DFT results

At the r2SCAN+rVV10 level, PbHgO (space group P4/nmm, tetragonal) shows an electrons per atom (filled shells, O 2p) of 4.9 and a band centre from the Fermi level (filled shells, O 2p) of -3.15 eV. According to r2SCAN, Na3Tm3ZrS8 (space group R-3m) has a quadrupole coupling size (Zr) of 3.97 MHz and a highest NQR line (Zr) of 1.19 MHz.